{"compound": "barium tellurate", "space_group": "C2/c, no. 15", "method": "r2SCAN meta-GGA", "net magnetization [Bohr magnetons per atom]": 0.00}
{"compound": "KSbAsCl7", "space_group": "Ima2, no. 46", "method": "r²SCAN+rVV10", "net magnetization [Bohr magnetons per atom]": 0.00}
{"compound": "ScPtZn2", "space_group": "Fm-3m, no. 225", "method": "r2SCAN meta-GGA", "net magnetization [Bohr magnetons per atom]": 0.00}
{"compound": "VTcI6", "space_group": "Pmn2_1, no. 31", "method": "r²SCAN+rVV10", "net magnetization [Bohr magnetons per atom]": 0.00}
{"compound": "Li2AgF4", "space_group": "I4/mmm, no. 139", "method": "r2SCAN meta-GGA", "net magnetization [Bohr magnetons per atom]": 0.00}
{"compound": "K6BiH2Br", "space_group": "Fm-3m, no. 225", "method": "r²SCAN+rVV10", "net magnetization [Bohr magnetons per atom]": 0.00}
{"compound": "YCo2", "space_group": "P6_3/mmc, no. 194", "method": "r2SCAN meta-GGA", "net magnetization [Bohr magnetons per atom]": 0.84, "experimental value": "YCo2 (amorphous): saturation moment per atom 1.07 μB (per Co atom, extrapolated to 0 K)"}
{"compound": "Rb2VBr4", "space_group": "I4/mmm", "method": "r²SCAN+U+rVV10", "net magnetization [Bohr magnetons per atom]": 0.00}
{"compound": "C5H5NBrCl", "space_group": "P-1, no. 2", "method": "r²SCAN+D4", "net magnetization [Bohr magnetons per atom]": 0.00}
{"compound": "Ac8Co7TeO24", "space_group": "R-3, no. 148", "method": "r²SCAN+U", "net magnetization [Bohr magnetons per atom]": 0.42}
{"compound": "Mn2CoNi2", "space_group": "I4/mmm, no. 139", "method": "r2SCAN meta-GGA", "net magnetization [Bohr magnetons per atom]": 2.02}
{"compound": "BaAlF5", "space_group": "P21/m", "method": "r2SCAN meta-GGA", "net magnetization [Bohr magnetons per atom]": 0.00}